Simulation summary

## Li₃Cr₂NpS₆ (C2/m, no. 12)
r2SCAN results
formation energy: -1.46 eV/atom

## Mg₂Ni₅ZnB₂ (P4/mbm, no. 127)
r2SCAN results
formation energy: -0.33 eV/atom

## HgMn(SeO4)2 (C2/m)
r²SCAN+U results
formation energy: -1.00 eV/atom

## YCu₄Zn₈ (I4/mmm, no. 139)
r2SCAN results
formation energy: -0.23 eV/atom

## CaNiPuS₃ (Cmcm, no. 63)
r2SCAN results
formation energy: -1.75 eV/atom

## CeNiSi (I41md)
r2SCAN results
formation energy: -0.74 eV/atom

## Y₁₀RhCd₃ (P6₃/mmc, no. 194)
r2SCAN results
formation energy: -0.35 eV/atom

## CrTiN (P4/nmm, no. 129)
r2SCAN results
formation energy: -1.24 eV/atom

## Rb₃As₂Cl₉ (P3̄m1, no. 164)
r²SCAN+rVV10 results
formation energy: -1.55 eV/atom

## IrZn₃ (Pmmn, no. 59)
r2SCAN results
formation energy: -0.27 eV/atom

## Co₂Ni₃Pt (R3̄m, no. 166)
r2SCAN results
formation energy: -0.04 eV/atom

## MnAlP (Pnma, no. 62)
r2SCAN results
formation energy: -0.37 eV/atom